| Crystal | System | Functional | Remark | E$_{bind}$ (> 0 if bound) relative to interstitial H 5.2 Å into amorphous Al$_{2}$O$_{3}$, E$_{F}$ at VBM (a-InGaZnO$_{4}$) [eV] | E$_{b}$(H) referenced to H interstitial 5.2 Å inside a-Al$_{2}$O$_{3}$, bound > 0, E$_{F}$ = midgap of a-InGaZnO$_{4}$ [eV] | H binding energy relative to interstitial H 5.2 Å into a-Al$_{2}$O$_{3}$, positive if bound, E$_{F}$ at the CBM of a-InGaZnO$_{4}$ [eV] |
|---|---|---|---|---|---|---|
| lanthanum substituting for aluminum together with added hydrogen near the amorphous Al$_{2}$O$_{3}$/amorphous InGaZnO$_{4}$ interface | 1.1 Å into the a-Al$_{2}$O$_{3}$ from interface 1 | DFT-r2SCAN | one site in one model; includes a wider rearrangement of the stack; not checked against measurements | 0.45 | 0.45 | 0.45 |